Simulation summary

Ge-doped tetragonal Hf0.5Zr0.5O2 (P42/nmc) with 6.25% of the cation sites substituted, fully relaxed, single Hf15Zr15Ge2O64 SQS; r2SCAN+rVV10; average QTAIM atomic charge of Ge: 2.49 e; average QTAIM atomic charge of Hf: 2.74 e; average QTAIM atomic charge of Zr: 2.70 e; average QTAIM atomic charge of O: -1.35 e
Mo3Al (space group Pm-3n), free-standing 0.42 nm diameter [111] nanowire, 8 atoms per repeat, as Al2Mo6; RPBE on rescaled r2SCAN geometries (remark: this method missed its lab check on elements' work functions; partly reconstructed from the ideal cut); WF: 3.71 eV
bare, unpassivated amorphous InGaZnO4, Cl atom (bonded to Cl, and to O of the surface) of intact adsorbed Cl2, 0.86 nm⁻² coverage; HSE06 ΔSCF on r2SCAN+rVV10 geometries (remark: not checked against measurements; one small patch, and a learned potential made the glass; partly dissociated, with a bond stretched by over 18%; at best metastable, as a reacted form is lower; less sure, as electrons probably drifted into a level that the hole pulls down); Cl 2p3/2 binding energy minus that of Cl bonded to Cl in gaseous Cl2: -1.30 eV
gas-phase electron-impact dissociative ionization SbO2(OH) + e⁻ → O⁺ + SbO(OH) + 2e⁻; B2GP-PLYP-D3(BJ)//ωB97X-D3(BJ) (remark: not checked against measurements); thermochemical reaction threshold ΔE(0 K): 15.82 eV